{"compound": "amorphous Al₂O₃ film on bixbyite-phase In₂O₃(001)", "system": "O vacancy (charge 0; 0.1 Å into the amorphous Al2O3 from the interface; nearest its centre are In at 1.7 Å, Al at 1.9 Å and O at 2.0 Å) in a stack", "method": "PBEsol on HSE06 geometries", "remark": "atoms' shifts narrowly missed their lab check; one small model of the interface; includes a wider rearrangement of the stack", "initial-state contribution to the defect-induced In 3d binding-energy shift of an atom 1.7 Å from the defect's center [eV]": 0.63, "initial-state contribution to the defect-induced Al 2p binding-energy shift of an atom 1.9 Å from the defect's center [eV]": 0.17, "initial-state contribution to the defect-induced O 1s binding-energy shift of an atom 2.0 Å from the defect's center [eV]": 0.97, "initial-state contribution to the defect-induced O 1s binding-energy shift of an atom 2.1 Å from the defect's center [eV]": 0.39, "initial-state contribution to the defect-induced In 3d binding-energy shift of an atom 2.2 Å from the defect's center [eV]": 0.28, "initial-state contribution to the defect-induced O 1s binding-energy shift of an atom 2.6 Å from the defect's center [eV]": -1.38}
{"compound": "amorphous SiO2 on amorphous InGaZnO4 (model 2)", "system": "O vacancy with added 2 Cl (charge 0; 1.9 Å into the amorphous InGaZnO4 from the interface; nearest its centre are Cl at 1.4 Å, Zn at 1.7 Å and Zn at 2.1 Å) in a stack", "method": "PBEsol on HSE06 geometries", "remark": "atoms' shifts narrowly missed their lab check; one small model of the interface; includes a wider rearrangement of the stack", "initial-state contribution to the defect-induced In 3d binding-energy shift of an atom 2.9 Å from the defect's center [eV]": 0.64, "initial-state contribution to the defect-induced O 1s binding-energy shift of an atom 3.3 Å from the defect's center [eV]": 0.08, "initial-state contribution to the defect-induced O 1s binding-energy shift of an atom 3.4 Å from the defect's center [eV]": 0.08, "initial-state contribution to the defect-induced O 1s binding-energy shift of an atom 3.9 Å from the defect's center [eV]": -0.18, "initial-state contribution to the defect-induced Si 2p binding-energy shift of an atom 3.9 Å from the defect's center [eV]": -0.04, "initial-state contribution to the defect-induced O 1s binding-energy shift of an atom 4.0 Å from the defect's center [eV]": 0.14}
{"compound": "amorphous HfO2 on amorphous In2O3", "system": "Al on In's site with added H (charge +1; 1.0 Å into the amorphous HfO2 from the interface; nearest its centre are Al at 1.6 Å, H at 1.6 Å and O at 1.6 Å) in a stack", "method": "PBEsol on HSE06 geometries", "remark": "atoms' shifts narrowly missed their lab check; one small model of the interface", "initial-state contribution to the defect-induced In 3d binding-energy shift of an atom 2.6 Å from the defect's center [eV]": 0.29, "initial-state contribution to the defect-induced Hf 4f binding-energy shift of an atom 2.9 Å from the defect's center [eV]": 0.15, "initial-state contribution to the defect-induced O 1s binding-energy shift of an atom 3.0 Å from the defect's center [eV]": -0.04, "initial-state contribution to the defect-induced Hf 4f binding-energy shift of an atom 3.0 Å from the defect's center [eV]": -0.17, "initial-state contribution to the defect-induced O 1s binding-energy shift of an atom 3.3 Å from the defect's center [eV]": -0.25, "initial-state contribution to the defect-induced O 1s binding-energy shift of an atom 3.4 Å from the defect's center [eV]": 0.03}